Computed values

When the reaction Ru(tmm)(CO)3 → Ru(tmm)(CO)2* + CO* (Ru(tmm)(CO)3 = tricarbonyl(trimethylenemethane)ruthenium) at a full inhibitor layer of butyltrihydroxysilane (bound by Si(nBu)(OH)3 → SiC4H11O3* + ½ H2; 5.4 per nm²) on bare Cu(111) (1.48 nm² cell, gas at 10 Pa) is calculated with transition-state theory on optB88-vdW//r2SCAN+rVV10 (remark: not checked against measurements; a surface atom is drawn up, over an unknown barrier; from a constrained structure, not a true saddle; its electronic state is in doubt; the reference layer relaxed to a lower form; with estimated vibrations), the activation energy for reaction out of the adsorbed state from the Arrhenius equation at 250 °C is 3.48 eV, the log10 of the rate constant from the adsorbed state in s⁻¹ at 250 °C is -20.9 and the base-10 logarithm of the reactive sticking coefficient, 250 °C is -35.5.
We ran transition-state theory on optB88-vdW//r2SCAN+rVV10 on the reaction AlH3(NMe3) → AlH3* + NMe3 (AlH3(NMe3) = trihydrido(trimethylamine)aluminium) at a full inhibitor layer of (dimethylamino)trimethylsilane (bound by SiMe3(NMe2) + H* → SiC3H9* + C2H7N; 2.8 per nm²) on a-SiO₂ with a surface OH coverage of 4.1 per nm² (1.45 nm² surface unit cell, gas-phase pressure of 10 Pa) (remark: not checked against measurements; from a constrained structure, not a true saddle; one patch of a glass that a learned potential made; the products lie above the transition state; the slab has a lower form; with estimated vibrations) and found that its activation energy for reaction out of the adsorbed state from the Arrhenius equation at 250 °C is 0.51 eV, its log10 of the rate constant from the adsorbed state in s⁻¹ at 250 °C is 7.9 and its base-10 logarithm of the reactive sticking coefficient, 250 °C is -5.3.